orthorhombic CaPd₃O₆ (space group Cmmm) (temperature: 300) was studied in DFT-r2SCAN, where its lattice thermal conductivity along the c axis at 300 K (BTE, r2SCAN) equals 44.35 W/(m K).
Within DFT-r2SCAN, NbBO4 (space group I41/amd) (temperature: 300) is found to have a lattice thermal conductivity along the c axis at 300 K (BTE, r2SCAN) of 46.22 W/(m K).
Ba3BiN (space group P63/mmc) (temperature: 300) was studied in DFT-r2SCAN, where its lattice thermal conductivity along the c axis at 300 K (BTE, r2SCAN) equals 2.31 W/(m K).
orthorhombic MgBe₂O₃ (space group Cmc2₁) (temperature: 300) was studied in DFT-r2SCAN, where its lattice thermal conductivity along the c axis at 300 K (BTE, r2SCAN) equals 39.31 W/(m K).
Within DFT-r2SCAN, FeSi-type OsSi (temperature: 300) is found to have a lattice thermal conductivity along the c axis at 300 K (BTE, r2SCAN) of 17.08 W/(m K).
Within DFT-r2SCAN, wurtzite AlN (space group P63mc) (temperature: 300) is found to have a lattice thermal conductivity along the c axis at 300 K (BTE, r2SCAN) of 311.45 W/(m K). In the lab, it shows a thermal conductivity of 260 W/(m K) (ceramic, >99.8% purity).
triclinic Y₂W₃O₁₂ (space group P-1) (temperature: 300) was studied in DFT-r2SCAN, where its lattice thermal conductivity along the c axis at 300 K (BTE, r2SCAN) equals 1.39 W/(m K).
Within DFT-r2SCAN, trigonal Ga₂Al₄O₉ (space group P-3c1) (temperature: 300) is found to have a lattice thermal conductivity along the c axis at 300 K (BTE, r2SCAN) of 17.78 W/(m K).
Within DFT-r2SCAN, Zr4O5N2 (space group Fmm2) (temperature: 300) is found to have a lattice thermal conductivity along the c axis at 300 K (BTE, r2SCAN) of 4.03 W/(m K).
trigonal InSiAsO₆ (space group P-31c) (temperature: 300) was studied in DFT-r2SCAN, where its lattice thermal conductivity along the c axis at 300 K (BTE, r2SCAN) equals 16.97 W/(m K).
trigonal CaCdZnSb₂ (space group P3m1) (temperature: 300) was studied in DFT-r2SCAN, where its lattice thermal conductivity along the c axis at 300 K (BTE, r2SCAN) equals 0.61 W/(m K).
Bi2Ti2O7 (space group P21) (temperature: 300) was studied in DFT-r2SCAN, where its lattice thermal conductivity along the c axis at 300 K (BTE, r2SCAN) equals 1.11 W/(m K).
monoclinic Te₈S (space group C2) (temperature: 300) was studied in r2SCAN+rVV10, where its lattice thermal conductivity along the c axis at 300 K (BTE, r2SCAN) equals 1.20 W/(m K).
WMoSe2S2 (space group P-6m2) (temperature: 300) was studied in r2SCAN+rVV10, where its lattice thermal conductivity along the c axis at 300 K (BTE, r2SCAN) equals 2.45 W/(m K).
orthorhombic NaAg₃Si₂O₆ (space group Pca2₁) (temperature: 300) was studied in r2SCAN+rVV10, where its lattice thermal conductivity along the c axis at 300 K (BTE, r2SCAN) equals 0.97 W/(m K).
Th(TeO3)2 (space group P21/c) (temperature: 300) was studied in r2SCAN+rVV10, where its lattice thermal conductivity along the c axis at 300 K (BTE, r2SCAN) equals 1.29 W/(m K).